Simulation summary

Q: What does HSE06-D3(BJ)//r2SCAN+rVV10 give for the reaction O-H* + Hf(MeCp)2Me2 → O-Hf(MeCp)Me2* + MeCpH (Hf(MeCp)2Me2 = dimethylbis(methylcyclopentadienyl)hafnium) at a full inhibitor layer of acetylacetone (enol) (bound by Hacac + OH* → C5H7O2* + H2O; 3.3 per nm²), less one molecule per cell, on amorphous HfO2 with 6.7 OH/nm² (lateral cell area: 1.19 nm²) (remark: not checked against measurements; from a constrained structure, not a true saddle; one patch of a glass that a learned potential made)?
A: The apparent activation energy relative to the separated reactants is 3.22 eV, the barrier height measured from the adsorbed state is 4.02 eV and the increase in TS energy caused by the inhibitor, relative to the uninhibited surface, each at its best site is 3.39 eV.

Task: estimate the transition-state theory on r2SCAN+rVV10 result for tricarbonyl(trimethylenemethane)ruthenium adsorbed on a full inhibitor layer of benzenethiol (bound by PhSH → C6H5S* + ½ H2; 1.9 per nm²) on bare ruthenium(0001) (10 Pa gas pressure, 1.57 nm² cell) (remark: not checked against measurements; with estimated vibrations).
Answer: lg θ_eq for molecular adsorption at 250 °C, with no reactions considered -8.4

Task: estimate the r2SCAN+rVV10 result for the reaction HfCp(NMe2)3 → C11H22HfN3* + H* (by C-H scission; HfCp(NMe2)3 = (cyclopentadienyl)tris(dimethylamido)hafnium) at a full inhibitor layer of isopropanol (bound by iPrOH → C3H7O* + ½ H2; 3.4 per nm²) on bare copper(111) (lateral cell area: 1.48 nm²) (remark: not checked against measurements; a product has no bond to the surface, and might desorb; the inhibitors move aside, over an unknown barrier).
Answer: energy change of reaction from isolated reactants to adsorbed products 0.39 eV

Task: estimate the transition-state theory on optB88-vdW//r2SCAN+rVV10 result for tricarbonyl(trimethylenemethane)ruthenium adsorbed on a full inhibitor layer of phenylphosphonic acid (bound by PhPO3H2 → PC6H6O3* + ½ H2; 4.5 per nm²), less one molecule per cell, on bare TiN(100) surface (lateral cell area: 1.78 nm²) (remark: not checked against measurements; with estimated vibrations).
Answer: activation energy for molecular desorption from the Arrhenius equation at 250 °C 0.62 eV, lg(k_des/s⁻¹), molecular desorption, T = 150 °C 10.1, lg(k_des/s⁻¹), molecular desorption, T = 250 °C 11.5 and lg(k_des/s⁻¹), molecular desorption, T = 350 °C 12.5

Task: estimate the r2SCAN+rVV10 result for the reaction O-H* + Ni(dmap)2 → O-Ni(dmap)* + Hdmap (Ni(dmap)2 = bis(1-dimethylamino-2-propoxo)nickel) on SiOCH model surface of methylated a-SiO2 (2.8 Si-CH3/nm², 1.4 OH/nm²) (lateral cell area: 1.45 nm²) (remark: this method missed its lab check on barriers; a lower path may exist; a spin crossing wasn't calculated; one patch of a glass that a learned potential made; the slab may have a lower form).
Answer: barrier height measured from the adsorbed state 0.42 eV and apparent activation energy relative to the separated reactants -0.89 eV

Q: What does RPBE//r2SCAN+rVV10 give for the reaction C9H13O3Si* + H2 → SiPh(OMe)3 + H* at a full inhibitor layer of trimethoxy(phenyl)silane (bound by SiPh(OMe)3 → SiC9H13O3* + ½ H2; 1.3 per nm²) on bare tungsten(110) (lateral cell area: 1.48 nm²) (remark: r2SCAN+rVV10 missed its lab check on layers' densities and losses; some of the layer's molecules broke further as it was packed)?
A: The barrier height measured from the adsorbed state is 0.59 eV, the apparent activation energy relative to the separated reactants is 0.63 eV, the energy change of reaction from isolated reactants to adsorbed products is -1.11 eV, the E(separated products) − E(separated reactants) is -0.80 eV and the desorption energy of the gaseous by-product is 0.31 eV.

Task: estimate the r2SCAN+rVV10 result for the reaction [C5H14NSi]* + HfCl4 → Cl* + [C5H14NSi]HfCl3* at a full inhibitor layer of (dimethylamino)trimethylsilane (bound by SiMe3(NMe2) → SiC5H14N* + ½ H2; 2.0 per nm²) on bare rhodium(111) (lateral cell area: 0.99 nm²) (remark: r2SCAN+rVV10's magnetism here may be an artefact).
Answer: Bader charge of the reacting Rh atom at the transition state -0.06 e, Bader charge of the reacting N atom at the transition state -1.45 e, Bader charge of the reacting Hf atom at the transition state 2.39 e and Bader charge of the reacting Cl atom at the transition state -0.59 e

Q: What does transition-state theory on ωB97M-V//r2SCAN+rVV10 give for the reaction Ru(CO)3(dmbd·H)* + H2 → Ru(CO)2(dmbd·H)(H2)* + CO on amorphous WO3 with 4.1 OH per nm² (a model of tungsten's native oxide), carrying the product of O-H* + Ru(dmbd)(CO)3 → O-Ru(CO)3(dmbd·H)* (10 Pa gas pressure, 1.46 nm² cell) (remark: not checked against measurements; one patch of a glass that a learned potential made; the ligand could probably leave far faster unaided; the saddle may be that of another motion; with estimated vibrations)?
A: The common logarithm of the net per-site reaction rate in s⁻¹ at 150 °C, competition from other reactions ignored is -8.0, the common logarithm of the net per-site reaction rate in s⁻¹ at 250 °C, competition from other reactions ignored is -5.3, the common logarithm of the net per-site reaction rate in s⁻¹ at 350 °C, competition from other reactions ignored is -3.4 and the common logarithm of the net per-site reaction rate in s⁻¹ at 450 °C, competition from other reactions ignored is -2.0.